Simulation summary

HSE06 hybrid DFT gives a Bi-for-Al substitution in MgAl2O4 spinel (Fd-3m, cubic) (remark: a charge may not be stable) a zero-phonon transition energy for electron capture by the q = +1 defect of 4.53 eV, a lattice reorganization energy λ (e⁻ capture, initial q = +1) of 1.22 eV, a mean phonon energy of the q → q − 1 electron-capture transition with q = +1 of 82 meV, a Huang–Rhys factor (lower bound) for electron capture in the +1 charge state of 14.9, a classical NMP barrier (e⁻ capture, initial charge state +1) of 2.23 eV and a PL peak position for radiative electron capture by the +1 charge state of 3.31 eV.

HSE06 hybrid DFT gives I on Se's site in 2H-MoSe2 (P63/mmc) (remark: not converged with the cell's size; this method missed its lab check on levels) a ZPL (h⁺ capture at q = 0) of 0.94 eV, a reorganisation energy λ for hole capture by a centre of charge 0 of 0.12 eV, a mean phonon energy of the q → q + 1 hole-capture transition with q = 0 of 28 meV, a lower-bound Huang-Rhys factor for capture of a hole by the defect with charge 0 of 4.4, a classical NMP hole-capture barrier (initial charge state 0) of 1.37 eV and a luminescence band maximum for radiative capture of a hole by the defect with charge 0 of 0.82 eV.

r2SCAN with HSE06 band edges gives Re on Al's site in InAl3As4 (P-43m) (an ordered alloy) a zero-phonon transition energy for electron capture by the q = +1 defect of 1.34 eV, a lattice reorganization energy λ (e⁻ capture, initial q = +1) of 0.09 eV and a 300 K emission peak width (FWHM) for capture of a CBM electron by the +1 charge state of 0.16 eV.

DD-RSH-CAM predicts that Mn on Al's site in ScAl7N8 (Cm) (an ordered alloy, on the 2a site with 4 N neighbours at a mean 1.91 Å) (remark: this method missed its lab check on levels) has a zero-phonon transition energy for electron capture by the q = 0 defect of 3.89 eV, a lattice reorganization energy λ (e⁻ capture, initial q = 0) of 1.01 eV, a mean phonon energy of the q → q − 1 electron-capture transition with q = 0 of 74 meV, a Huang–Rhys factor (lower bound) for electron capture in the 0 charge state of 13.6, a classical NMP barrier (e⁻ capture, initial charge state 0) of 2.06 eV and a PL peak position for radiative electron capture by the 0 charge state of 2.88 eV.

r2SCAN with HSE06 band edges gives a Pt-for-Ge substitution in alpha-quartz GeO2 (P3121, trigonal) a zero-phonon transition energy for electron capture by the q = +1 defect of 3.43 eV, a lattice reorganization energy λ (e⁻ capture, initial q = +1) of 1.08 eV, a mean phonon energy of the q → q − 1 electron-capture transition with q = +1 of 67 meV, a Huang–Rhys factor (lower bound) for electron capture in the +1 charge state of 16.1, a classical NMP barrier (e⁻ capture, initial charge state +1) of 1.28 eV and a 300 K emission peak width (FWHM) for capture of a CBM electron by the +1 charge state of 0.68 eV.

r2SCAN+rVV10 with HSE06 band edges gives interstitial Ni in In4AsP3 (P-43m) (an ordered alloy) (remark: a lower state may be missing) a zero-phonon transition energy for electron capture by the q = +1 defect of 0.59 eV, a lattice reorganization energy λ (e⁻ capture, initial q = +1) of 0.13 eV, a mean phonon energy of the q → q − 1 electron-capture transition with q = +1 of 23 meV, a Huang–Rhys factor (lower bound) for electron capture in the +1 charge state of 5.9, a classical NMP barrier (e⁻ capture, initial charge state +1) of 0.39 eV and a 300 K emission peak width (FWHM) for capture of a CBM electron by the +1 charge state of 0.20 eV.

HSE06 hybrid DFT predicts that a W-for-Ga substitution in Ga7AlAs8 (F-43m, cubic) (an ordered alloy, on the 4a site with 4 As neighbours at a mean 2.46 Å) has a ZPL (h⁺ capture at q = 0) of 0.92 eV, a reorganisation energy λ for hole capture by a centre of charge 0 of 0.16 eV, a mean phonon energy of the q → q + 1 hole-capture transition with q = 0 of 21 meV, a lower-bound Huang-Rhys factor for capture of a hole by the defect with charge 0 of 7.6, a classical NMP hole-capture barrier (initial charge state 0) of 0.89 eV and a luminescence band maximum for radiative capture of a hole by the defect with charge 0 of 0.76 eV.

HSE06 hybrid DFT gives a Na-for-Ga substitution in luzonite-type Ga3AlAs4 (an ordered alloy) a zero-phonon transition energy for electron capture by the q = -1 defect of 1.02 eV, a lattice reorganization energy λ (e⁻ capture, initial q = -1) of 0.22 eV, a mean phonon energy of the q → q − 1 electron-capture transition with q = -1 of 23 meV, a Huang–Rhys factor (lower bound) for electron capture in the -1 charge state of 9.9, a classical NMP barrier (e⁻ capture, initial charge state -1) of 0.70 eV and a PL peak position for radiative electron capture by the -1 charge state of 0.79 eV.

r2SCAN with HSE06 band edges predicts that a Pd interstitial in MgZn7Se8 (F-43m, cubic) (an ordered alloy) (remark: a lower state may be missing) has a zero-phonon transition energy for electron capture by the q = +1 defect of 1.73 eV, a lattice reorganization energy λ (e⁻ capture, initial q = +1) of 0.50 eV and a 300 K emission peak width (FWHM) for capture of a CBM electron by the +1 charge state of 0.39 eV.

r2SCAN with HSE06 band edges gives an Er-for-Ta substitution in LiNbO3-type LiTaO3 a zero-phonon transition energy for electron capture by the q = +2 defect of 4.04 eV, a lattice reorganization energy λ (e⁻ capture, initial q = +2) of 3.44 eV, a mean phonon energy of the q → q − 1 electron-capture transition with q = +2 of 47 meV, a Huang–Rhys factor (lower bound) for electron capture in the +2 charge state of 73.7 and a classical NMP barrier (e⁻ capture, initial charge state +2) of 0.03 eV.

DD-RSH-CAM gives a Nb-for-Mg substitution in MgZn3Se4 (P-43m, cubic) (an ordered alloy) a zero-phonon transition energy for electron capture by the q = +2 defect of 2.55 eV, a lattice reorganization energy λ (e⁻ capture, initial q = +2) of 0.39 eV, a mean phonon energy of the q → q − 1 electron-capture transition with q = +2 of 26 meV, a Huang–Rhys factor (lower bound) for electron capture in the +2 charge state of 15.0, a classical NMP barrier (e⁻ capture, initial charge state +2) of 3.02 eV and a PL peak position for radiative electron capture by the +2 charge state of 2.16 eV.

DD-RSH-CAM predicts that a La-for-In substitution in InAl3P4 (P-43m, cubic) (an ordered alloy) has a zero-phonon transition energy for electron capture by the q = +1 defect of 2.35 eV, a lattice reorganization energy λ (e⁻ capture, initial q = +1) of 0.30 eV, a mean phonon energy of the q → q − 1 electron-capture transition with q = +1 of 30 meV, a Huang–Rhys factor (lower bound) for electron capture in the +1 charge state of 10.2, a classical NMP barrier (e⁻ capture, initial charge state +1) of 3.48 eV and a PL peak position for radiative electron capture by the +1 charge state of 2.05 eV.

HSE06 hybrid DFT gives Mn on Te's site in alpha-TeO2 (P41212) (remark: this method missed its lab check on levels) a zero-phonon transition energy for electron capture by the q = -1 defect of 2.22 eV, a lattice reorganization energy λ (e⁻ capture, initial q = -1) of 1.59 eV, a mean phonon energy of the q → q − 1 electron-capture transition with q = -1 of 68 meV, a Huang–Rhys factor (lower bound) for electron capture in the -1 charge state of 23.4 and a classical NMP barrier (e⁻ capture, initial charge state -1) of 0.06 eV.

HSE06 hybrid DFT predicts that a Pt interstitial in GaAl7N8 (Cm, monoclinic) (an ordered alloy) (remark: a lower state may be missing; not converged with the cell's size; this method missed its lab check on levels) has a zero-phonon transition energy for electron capture by the q = +1 defect of 3.42 eV, a lattice reorganization energy λ (e⁻ capture, initial q = +1) of 1.12 eV, a PL peak position for radiative electron capture by the +1 charge state of 2.30 eV and a 300 K emission peak width (FWHM) for capture of a CBM electron by the +1 charge state of 0.67 eV.

DD-RSH-CAM gives a Zn interstitial in cubic diamond (C) (remark: a lower state may be missing; not converged with the cell's size; this method missed its lab check on levels) a ZPL (h⁺ capture at q = -1) of 2.84 eV, a reorganisation energy λ for hole capture by a centre of charge -1 of 0.31 eV, a mean phonon energy of the q → q + 1 hole-capture transition with q = -1 of 79 meV, a lower-bound Huang-Rhys factor for capture of a hole by the defect with charge -1 of 3.9, a classical NMP hole-capture barrier (initial charge state -1) of 5.24 eV and a luminescence band maximum for radiative capture of a hole by the defect with charge -1 of 2.53 eV.

r2SCAN+rVV10 with HSE06 band edges gives a Re-for-Al substitution in GaAlSb2 (P-4m2, tetragonal) (an ordered alloy) a zero-phonon transition energy for electron capture by the q = +1 defect of 0.88 eV, a lattice reorganization energy λ (e⁻ capture, initial q = +1) of 0.06 eV and a 300 K emission peak width (FWHM) for capture of a CBM electron by the +1 charge state of 0.13 eV.

r2SCAN+rVV10 with HSE06 band edges gives a Nb-for-As substitution in monoclinic As2Se3 (on the 4e site with 3 Se neighbours at a mean 2.43 Å) a zero-phonon transition energy for electron capture by the q = +1 defect of 1.11 eV, a lattice reorganization energy λ (e⁻ capture, initial q = +1) of 0.28 eV, a mean phonon energy of the q → q − 1 electron-capture transition with q = +1 of 15 meV, a classical NMP barrier (e⁻ capture, initial charge state +1) of 0.63 eV and a 300 K emission peak width (FWHM) for capture of a CBM electron by the +1 charge state of 0.29 eV.

DD-RSH-CAM gives Li on Mg's site in MgZnO2 (Pmc21) (an ordered alloy) (remark: this method missed its lab check on levels) a zero-phonon transition energy for electron capture by the q = 0 defect of 3.31 eV, a lattice reorganization energy λ (e⁻ capture, initial q = 0) of 1.37 eV, a mean phonon energy of the q → q − 1 electron-capture transition with q = 0 of 50 meV, a Huang–Rhys factor (lower bound) for electron capture in the 0 charge state of 27.3, a classical NMP barrier (e⁻ capture, initial charge state 0) of 0.69 eV and a PL peak position for radiative electron capture by the 0 charge state of 1.94 eV.

r2SCAN with HSE06 band edges gives interstitial Co in CaF2 (Fm-3m) (remark: a lower state may be missing; an unsure finite-size correction) a ZPL (h⁺ capture at q = +1) of 4.98 eV, a reorganisation energy λ for hole capture by a centre of charge +1 of 1.74 eV, a mean phonon energy of the q → q + 1 hole-capture transition with q = +1 of 49 meV, a lower-bound Huang-Rhys factor for capture of a hole by the defect with charge +1 of 35.8, a classical NMP hole-capture barrier (initial charge state +1) of 1.50 eV and a luminescence band width at 300 K for capture of a hole by the defect with charge +1 of 0.80 eV.

HSE06 hybrid DFT predicts that a P-for-Mg substitution in Mg3CdTe4 (P-43m, cubic) (an ordered alloy) has a ZPL (h⁺ capture at q = 0) of 1.54 eV, a reorganisation energy λ for hole capture by a centre of charge 0 of 0.82 eV, a mean phonon energy of the q → q + 1 hole-capture transition with q = 0 of 23 meV, a lower-bound Huang-Rhys factor for capture of a hole by the defect with charge 0 of 36.5, a classical NMP hole-capture barrier (initial charge state 0) of 0.16 eV and a luminescence band maximum for radiative capture of a hole by the defect with charge 0 of 0.72 eV.

HSE06 hybrid DFT predicts that a Pb-for-Al substitution in Ga3AlP4 (P-43m, cubic) (an ordered alloy) (remark: this method missed its lab check on levels) has a ZPL (h⁺ capture at q = 0) of 1.79 eV, a reorganisation energy λ for hole capture by a centre of charge 0 of 0.27 eV, a mean phonon energy of the q → q + 1 hole-capture transition with q = 0 of 37 meV, a lower-bound Huang-Rhys factor for capture of a hole by the defect with charge 0 of 7.3, a classical NMP hole-capture barrier (initial charge state 0) of 2.11 eV and a luminescence band maximum for radiative capture of a hole by the defect with charge 0 of 1.52 eV.

DD-RSH-CAM gives Ba on Al's site in CuAu-ordered GaAlAs2 (P-4m2) (an ordered alloy) (remark: this method missed its lab check on levels) a zero-phonon transition energy for electron capture by the q = 0 defect of 1.18 eV, a lattice reorganization energy λ (e⁻ capture, initial q = 0) of 0.32 eV, a mean phonon energy of the q → q − 1 electron-capture transition with q = 0 of 18 meV, a classical NMP barrier (e⁻ capture, initial charge state 0) of 0.57 eV, a PL peak position for radiative electron capture by the 0 charge state of 0.86 eV and a 300 K emission peak width (FWHM) for capture of a CBM electron by the 0 charge state of 0.31 eV.

r2SCAN+rVV10 with HSE06 band edges predicts that Nb on Ge's site in Ge4Se3S (P-1) (an ordered alloy, on the 2i site with 1 S + 2 Se neighbours at a mean 2.53 Å) has a zero-phonon transition energy for electron capture by the q = +1 defect of 0.91 eV, a lattice reorganization energy λ (e⁻ capture, initial q = +1) of 0.49 eV and a classical NMP barrier (e⁻ capture, initial charge state +1) of 0.09 eV.

DD-RSH-CAM predicts that a Ta-for-Si substitution in zinc-blende GeSi has a ZPL (h⁺ capture at q = -1) of 0.61 eV, a reorganisation energy λ for hole capture by a centre of charge -1 of 0.10 eV, a mean phonon energy of the q → q + 1 hole-capture transition with q = -1 of 30 meV, a lower-bound Huang-Rhys factor for capture of a hole by the defect with charge -1 of 3.4, a classical NMP hole-capture barrier (initial charge state -1) of 0.65 eV and a luminescence band maximum for radiative capture of a hole by the defect with charge -1 of 0.51 eV.